Calculated properties

crystal	symmetry	system	method	result
antifluorite Rb2S	Fm-3m	(110) surface, ending in Rb2S over Rb2S	r²SCAN+rVV10	energy of occupied surface states above the valence band maximum 0.20 eV; half the trace of the surface stress tensor (tensile positive) 0.2 N/m
CaMoO4	I41/amd	(101) surface, ending in Ca over 2 O	r2SCAN meta-GGA	energy of occupied surface states above the valence band maximum 0.15 eV; half the trace of the surface stress tensor (tensile positive) 0.0 N/m
orthorhombic Ba2MgBiSb(1 0 0) slab	Cmc21, no. 36	top layer Ba2MgBiSb, then Ba2MgBiSb	r²SCAN+rVV10	energy of occupied surface states above the valence band maximum 0.16 eV; half the trace of the surface stress tensor (tensile positive) 0.0 N/m
monoclinic RbNaLi6Si2O8(2 0 -3) slab	C2/m, no. 12	top layer Li (out of Li2Si), then Rb0.5O2 (out of RbNaLi2O6), O, LiSi (out of Li2Si), Li (out of Li2Si), Rb0.5NaLi2O4 (out of RbNaLi2O6), O, LiSi (out of Li2Si) and Li2Si	r2SCAN meta-GGA	energy of occupied surface states above the valence band maximum 0.59 eV; depth of empty surface states below the conduction band minimum 1.89 eV; half the trace of the surface stress tensor (tensile positive) 0.2 N/m
Gd3YO6	R-3	(14-50) surface, ending in O (out of GdO) over O, Gd (out of GdO) and Gd4Y2O8	r2SCAN meta-GGA	energy of occupied surface states above the valence band maximum 0.56 eV; depth of empty surface states below the conduction band minimum 0.56 eV; half the trace of the surface stress tensor (tensile positive) 0.8 N/m
LaInWO6	P-31c	(10-10) surface, ending in In (out of InW) over 2 O, 2 O, W (out of InW) and 2 O	r2SCAN meta-GGA	energy of occupied surface states above the valence band maximum 0.18 eV; depth of empty surface states below the conduction band minimum 0.55 eV; half the trace of the surface stress tensor (tensile positive) 0.0 N/m
orthorhombic potassium cuprate(III)	Cmcm, no. 63	(1 1 0) slab, top layer K, then 2 O	r2SCAN meta-GGA	energy of occupied surface states above the valence band maximum 0.10 eV; half the trace of the surface stress tensor (tensile positive) 0.0 N/m
BaZrGeO5	C2/c	(110) surface, ending in O over Ba	r2SCAN meta-GGA	energy of occupied surface states above the valence band maximum 1.15 eV; half the trace of the surface stress tensor (tensile positive) 2.6 N/m